Relaxed structures from a DFT study of the gas-phase protolysis Pt(MeCp)(CH3)3 + HBr → Pt(CH3)3Br + MeCpH; MeCpH: 1-methylcyclopentadiene

They can include metastable forms and fragments. Learned potentials proposed many of the starting structures.

The products' complex (1 Br, 9 C, 17 H and 1 Pt atoms, singlet), relaxed in ωB97X-D3(BJ):
28
pbc="F F F"
Pt 0.799 0.821 -1.109
C 2.137 0.785 0.405
H 1.708 0.227 1.247
H 3.08 0.321 0.088
H 2.297 1.841 0.662
C 2.351 0.624 -2.385
H 2.946 -0.282 -2.202
H 2.986 1.519 -2.341
H 1.891 0.568 -3.387
C 0.788 -1.206 -0.878
H 0.275 -1.493 0.052
H 1.798 -1.641 -0.86
H 0.247 -1.638 -1.74
C -2.057 -1.899 2.108
H -1.655 -2.777 1.575
H -1.639 -1.893 3.125
H -3.148 -2.037 2.18
C -1.724 -0.636 1.376
C -0.977 0.406 1.807
H -0.508 0.494 2.789
C -0.884 1.418 0.744
H -0.463 2.42 0.857
C -1.553 0.967 -0.365
H -1.819 1.586 -1.226
C -2.201 -0.352 -0.027
H -3.3 -0.222 -0.035
Br 0.603 3.246 -1.73
H -1.979 -1.169 -0.732
